First-principles data

Li3Cu13 in Amm2 by RPBE (remark: −1.12 eV on another face) -> E_ads of OH (RPBE) -0.43 eV
1T-palladium ditelluride, (0001)-oriented surface by RPBE -> E_ads of OH (RPBE) 1.03 eV, E_ads of OOH (RPBE) 4.33 eV, E_ads(OH) − E_ads(OOH) (RPBE) -3.3 eV
Rh7Te10 in P-1, triclinic, (10-1)-oriented surface by RPBE -> E_ads of OH (RPBE) 0.96 eV, E_ads of OOH (RPBE) 4.09 eV, E_ads(OH) − E_ads(OOH) (RPBE) -3.133 eV
Au7CdAl2 in I4/mmm, tetragonal, (114)-oriented surface by RPBE -> E_ads of OH (RPBE) -0.97 eV, E_ads of OOH (RPBE) 2.63 eV, E_ads(OH) − E_ads(OOH) (RPBE) -3.6 eV
Sr2Mg12Pt7 in P-6, hexagonal, (0001)-oriented surface by RPBE -> E_ads of OH (RPBE) -1.61 eV
Cu3CrSe4 in P-43m, (100) surface, slab: large by RPBE (remark: relaxed again to a volume 9% larger than its try's) -> E_ads of OH (RPBE) 0.38 eV